| Compound | Symmetry | System | Theory | Result | observed |
|---|---|---|---|---|---|
| Ag2HgSnS4 | I-42m | - | r2SCAN+rVV10 | density 5.66 g/cm³; energy above competing phases 21 meV/atom; cohesive energy 3.15 eV/atom | Ag2HgSnS4 (orthorhombic): density 5.774 g/cm³ (calculated from lattice parameters, X-ray) |
| CaV$_2$O$_4$ | C222$_1$ | - | r2SCAN+U | density 4.62 g/cm³; energy above competing phases 9 meV/atom | - |
| NiCu$_5$Be$_7$ | R3m | - | r2SCAN | density 6.05 g/cm³; energy above competing phases 52 meV/atom; cohesive energy 4.03 eV/atom; states at Fermi level 0.31 per eV per atom | - |
| Zr6PbTe | Pm-3 | - | r2SCAN+rVV10 | density 8.23 g/cm³; energy above competing phases 89 meV/atom; cohesive energy 5.50 eV/atom; states at Fermi level 1.20 per eV per atom | - |
| MgZnO$_2$ | Pna2$_1$ | - | r2SCAN | density 4.28 g/cm³; energy above competing phases 52 meV/atom; cohesive energy 4.47 eV/atom | - |
| Ga$_2$Ti$_2$O$_7$ | C2/m | - | r2SCAN | density 4.42 g/cm³; energy above competing phases 26 meV/atom; cohesive energy 5.91 eV/atom | - |
| Hf$_2$AsSe$_2$ | R-3m | - | r2SCAN+D4 | density 8.48 g/cm³; energy above competing phases 26 meV/atom; states at Fermi level 0.28 per eV per atom | - |
| SrThRu$_8$P$_{24}$ | Pm-3 | - | r2SCAN | density 5.90 g/cm³; energy above competing phases 3 meV/atom; cohesive energy 4.84 eV/atom | - |
| ScAlO3 perovskite | Pnma | - | r2SCAN | density 4.29 g/cm³; energy above competing phases 15 meV/atom; cohesive energy 6.80 eV/atom | density 4.28 g/cm³ (perovskite) |
| Li$_3$BC$_2$ | C2/m | - | vdW-DF-cx | density 1.60 g/cm³; energy above competing phases 40 meV/atom; states at Fermi level 0.18 per eV per atom | - |
| ThRhPd$_2$ | P4/mmm | no spin | r2SCAN+rVV10 | density 12.77 g/cm³; cohesive energy 6.14 eV/atom; states at Fermi level 0.37 per eV per atom | - |
| WBO$_3$ | P6$_3$22 | - | r2SCAN+U | density 7.77 g/cm³; energy above competing phases 96 meV/atom | - |
| Sc$_4$Ga$_4$Ti$_7$GeNb$_4$Sb$_4$O$_{48}$ | Cm | - | r2SCAN | density 5.24 g/cm³; energy above competing phases 39 meV/atom | - |
| PaOsSb$_3$ | Pbcm | - | r2SCAN | density 11.06 g/cm³; energy above competing phases 56 meV/atom; cohesive energy 4.77 eV/atom; states at Fermi level 0.46 per eV per atom | - |
| YCu$_3$Te$_3$ | R-3 | - | r2SCAN | density 6.58 g/cm³; energy above competing phases 45 meV/atom; cohesive energy 3.84 eV/atom | YCu3Te3 (trigonal, P-3): density 6.3 g/cm³ (X-ray) |
| Al$_2$B$_3$ | R-3m | - | r2SCAN | density 3.09 g/cm³; energy above competing phases 31 meV/atom; cohesive energy 5.17 eV/atom; states at Fermi level 0.13 per eV per atom | - |
| Cu$_2$Be$_{13}$Te$_{14}$ | P3m1 | - | r2SCAN+rVV10 | density 5.22 g/cm³; energy above competing phases 24 meV/atom; cohesive energy 3.63 eV/atom | - |
| CuBe$_2$AlTe$_4$ | I-4 | - | r2SCAN | density 5.16 g/cm³; cohesive energy 3.45 eV/atom | - |
| Cs$_2$Ge$_2$Te$_5$ | C2/c | - | r2SCAN+rVV10 | density 4.62 g/cm³; energy above competing phases 19 meV/atom; cohesive energy 3.03 eV/atom | - |
| Ti$_2$Fe$_2$Ir$_2$ZnSi | R-3m | - | r2SCAN | density 11.13 g/cm³; energy above competing phases 56 meV/atom; cohesive energy 5.48 eV/atom | - |
| SrMg$_3$Zn$_2$ | P6/mmm | - | r2SCAN | density 3.42 g/cm³; energy above competing phases -1 meV/atom; cohesive energy 1.80 eV/atom; states at Fermi level 0.44 per eV per atom | - |
| PdZn | Cmmm | - | r2SCAN | density 10.20 g/cm³; energy above competing phases 40 meV/atom; cohesive energy 3.34 eV/atom; states at Fermi level 0.26 per eV per atom | - |
| TiSe7 | P21/m | - | r2SCAN+D4 | density 5.03 g/cm³; energy above competing phases 51 meV/atom; states at Fermi level 0.01 per eV per atom | - |
| Be$_4$B$_6$O$_{13}$ | I-43m | - | r2SCAN | density 3.03 g/cm³; energy above competing phases 50 meV/atom; cohesive energy 6.56 eV/atom | - |